Simulation summary

Hf5NbN6 (space group R32); DFT-HSE06; electronic density of states near the Fermi level (within about 0.4 eV) 0.227 states/eV per atom
ZrIrIn5 (space group #123), substitutional Hf impurity at the Zr site, 1 of 4 replaced; DFT (LDA); electronic density of states near the Fermi level (within about 0.4 eV) 0.452 states/eV per atom
Sc5Rh6Ga (space group #71); vdW-DF3-opt1; electronic density of states near the Fermi level (within about 0.4 eV) 0.361 states/eV per atom
FeAl5 (space group I4/mcm), neutral Al vacancy (2-fold site), 24-atom cell; PBEsol+SOC; electronic density of states near the Fermi level (within about 0.4 eV) 0.620 states/eV per atom; total magnetization of the cell 1.819 Bohr magnetons; maximum spin magnetic moment on a single atom 0.704 Bohr magnetons; maximum on-site orbital magnetic moment (absolute value) 0.047 Bohr magnetons
Os5Ru4As6 (space group #146); DFT-HSE06; electronic density of states near the Fermi level (within about 0.4 eV) 0.505 states/eV per atom
Pt2Al3 (space group P-3m1), Hg substituting for Al (6-fold site), 1 in 18; DFT-r2SCAN; electronic density of states near the Fermi level (within about 0.4 eV) 0.198 states/eV per atom
CaSc2Pd2 (space group #127), neutral Pd self-interstitial, simulation box of 30 atoms; r²SCAN+SOC; electronic density of states near the Fermi level (within about 0.4 eV) 0.734 states/eV per atom
2H-tantalum disulphide; r²SCAN+rVV10; electronic density of states near the Fermi level (within about 0.4 eV) 0.610 states/eV per atom
PtAs (space group P-3m1), neutral As vacancy, 36-atom cell; rev-vdW-DF2; electronic density of states near the Fermi level (within about 0.4 eV) 0.417 states/eV per atom
MgWPt2 (space group #123); DFT-r2SCAN; electronic density of states near the Fermi level (within about 0.4 eV) 0.470 states/eV per atom
La2Ir4InAs3 (space group #115), neutral As self-interstitial, simulation box of 30 atoms; DFT-r2SCAN; electronic density of states near the Fermi level (within about 0.4 eV) 0.502 states/eV per atom
γ′-Pt3Al, substitutional Si impurity at the Pt site, 8.33% Si substitution; DFT-r2SCAN; electronic density of states near the Fermi level (within about 0.4 eV) 0.236 states/eV per atom
Sr2Au4ZnAl3 (space group #21); WC; electronic density of states near the Fermi level (within about 0.4 eV) 0.490 states/eV per atom
ruthenium monoboride (RuB) (space group #187); rSCAN; electronic density of states near the Fermi level (within about 0.4 eV) 0.289 states/eV per atom
Pt2B (space group #194), substitutional Ru impurity at the Pt site, 1 of 16 replaced; DFT-PBEsol; electronic density of states near the Fermi level (within about 0.4 eV) 0.510 states/eV per atom
WAl5 (space group P6322), Y substituting for W, 1 in 8; DFT-r2SCAN; electronic density of states near the Fermi level (within about 0.4 eV) 0.246 states/eV per atom
TiIr2Ga (space group #123), neutral Ga-on-Ti antisite defect, simulation box of 32 atoms; r²SCAN+SOC; electronic density of states near the Fermi level (within about 0.4 eV) 0.369 states/eV per atom
Fe3PtNi8 (space group #10), neutral Fe-on-Ni antisite defect (site 5 of 5), simulation box of 24 atoms; DFT-PBEsol; electronic density of states near the Fermi level (within about 0.4 eV) 0.861 states/eV per atom; spin polarization near E_F -52.39 %; total magnetization of the cell 29.79 Bohr magnetons; maximum spin magnetic moment on a single atom 2.889 Bohr magnetons
Sr4Pt2Au (space group R-3m), Ga substituting for Pt, 25% Ga; DFT (LDA); electronic density of states near the Fermi level (within about 0.4 eV) 0.610 states/eV per atom
Fe4Co3Mn (space group #47); DFT-PBEsol; electronic density of states near the Fermi level (within about 0.4 eV) 0.973 states/eV per atom; spin polarization near E_F -8.05 %; maximum spin magnetic moment on a single atom 2.721 Bohr magnetons
SrPtGa (space group #187); LAK; electronic density of states near the Fermi level (within about 0.4 eV) 0.600 states/eV per atom
Y3LuSi4 (space group #8); DFT-HSE06; electronic density of states near the Fermi level (within about 0.4 eV) 0.468 states/eV per atom
MnCoPdNi (space group #131), substitutional Pt impurity at the Co site, 1 of 8 replaced; DFT-r2SCAN; electronic density of states near the Fermi level (within about 0.4 eV) 0.562 states/eV per atom; spin polarization near E_F -48.68 %; total magnetization of the cell 52.95 Bohr magnetons; maximum spin magnetic moment on a single atom 3.906 Bohr magnetons
TaZrS4 (space group P2/m), neutral Ta interstitial, 24-atom cell; r²SCAN+D3(BJ)-ATM+SOC; electronic density of states near the Fermi level (within about 0.4 eV) 0.467 states/eV per atom
Rh4CuZnGa2 (space group #123), substitutional Ag impurity at the Cu site, 1 of 4 replaced; DFT-PBEsol (remark: doubtful: the average over energy may be far from the value at the Fermi level itself, and can even change the other way); electronic density of states near the Fermi level (within about 0.4 eV) 0.650 states/eV per atom
Ta3V2CN4 (space group #187), neutral C-on-N antisite defect (next to 6 Ta), simulation box of 40 atoms; DFT-PBEsol; electronic density of states near the Fermi level (within about 0.4 eV) 0.449 states/eV per atom
Sr2PdAl (space group #160), neutral Pd vacancy defect, simulation box of 28 atoms; DFT-r2SCAN; electronic density of states near the Fermi level (within about 0.4 eV) 0.832 states/eV per atom
Pd2NiAu3Sn6 (space group #12); DFT-PBEsol; electronic density of states near the Fermi level (within about 0.4 eV) 0.400 states/eV per atom
Ba4Mg5La (space group #123), neutral H interstitial, simulation box of 40 atoms; DFT-r2SCAN; electronic density of states near the Fermi level (within about 0.4 eV) 0.910 states/eV per atom
L12 Ni3Fe (space group #221), substitutional Mo impurity at the Fe site, 25% Mo substitution; DFT (LDA); electronic density of states near the Fermi level (within about 0.4 eV) 1.039 states/eV per atom; spin polarization near E_F -46.78 %; total magnetization of the cell 13.67 Bohr magnetons; maximum spin magnetic moment on a single atom 2.885 Bohr magnetons
ZrV4W (space group #216), neutral vanadium-on-Zr antisite defect, simulation box of 24 atoms; DFT-PBEsol; electronic density of states near the Fermi level (within about 0.4 eV) 1.184 states/eV per atom
Hf3Ta2NbC6 (space group #2), neutral Hf vacancy defect (site 1 of 2), simulation box of 24 atoms; DFT-PBEsol; electronic density of states near the Fermi level (within about 0.4 eV) 0.232 states/eV per atom